DFT results

- tetragonal (P42/nmc) Hf0.5Zr0.5O2 with La on 6.25% of the cation sites and Ta on 6.25% of the cation sites, stress-free, one quasi-random Hf14Zr14La2Ta2O64 cell: HSE06 (remark: not checked against measurements) calculated electronic band gap (counting any defect levels) 5.52 eV
- amorphous HfO2 with 6.7 OH per nm², inhibitor layer of pyridine (bound by pyridine → pyridine*), 1.19 nm² cell, 0.8 molecules per nm²: transition-state theory on rev-vdW-DF2//r2SCAN+rVV10 (remark: r2SCAN+rVV10 missed its lab check on layers' densities and losses; one patch of a glass that a learned potential made; this layer may not form) lg(k_des/s⁻¹), molecular desorption, T = 150 °C 4.3, lg(k_des/s⁻¹), molecular desorption, T = 250 °C 6.8, lg(k_des/s⁻¹), molecular desorption, T = 350 °C 8.4, lg(k_des/s⁻¹), molecular desorption, T = 450 °C 9.6
- rutile SnO2 in P42/mnm, Mg on Sn's site, charge -2, no free-carrier scattering, 1e20 defects/cm³, averaged over directions: HSE06 (partly with r2SCAN force constants) + T-matrix and Boltzmann transport (remark: the same calculation in r2SCAN missed its lab check on dopants that give free carriers; the defect's scattering is probably a little low) lattice thermal conductivity at 300 K with defect scattering from force-constant changes only 37.5 W m⁻¹ K⁻¹
- B2Hf in P6/mmm, Cu substitutional on B, rich limits set by the pure elements or spontaneous vacancies, ignoring other compounds: RPBE on r2SCAN geometries (remark: not checked against measurements; may not be converged with the cell's size) Cu impurity formation energy in the Hf-rich limit, referenced to bulk Cu 1.00 eV, Cu impurity formation energy in the B-rich limit, referenced to bulk Cu 2.46 eV